DFT (PBEsol) predicts that Sb7O5F11 (C2) (at 2.5 GPa) has a volume of 13.7 Å³/atom.
DFT (PBEsol) gives orthorhombic Au2Ag6As (Immm, orthorhombic) an energy of formation of 0.00 eV/atom.